Task: estimate the LAK on r²SCAN geometries result for an O atom (bonded to 2 In, 1 Ga and 1 Zn at 1.98 to 2.25 Å) in amorphous InGaZnO4 (defect-free, quenched sample 4) (remark: such values missed their lab check; a learned potential made the glass; the sign means little, as η is near 1).
Answer: ¹⁷O C_Q 0.72 MHz